Calculated properties

(131) Cu1 Ge2 Pr1 surface [No. 63] by r²SCAN (remark: on (131), O next to Pr, H to Ge) → r²SCAN co-adsorption energy of adjacent H2O fragments -0.82 eV
(110) Cs1 I3 surface [No. 62] by r2SCAN+rVV10 → surface energy per unit area 0.19 J/m2
C6 Ta5 Ti1 [No. 12] by r²SCAN → density 12.94 g/cm3, decomposition energy ΔE_d (compound minus competing phases) 0 meV per atom, crystal binding energy relative to isolated atoms 8.29 eV per atom, density of states at the Fermi energy 0.31 per eV per atom
Cd1 Te3 Zn2 [No. 9] by r2SCAN+rVV10 → energy cost of the most favourable interchange of two atoms of different species 0.03 eV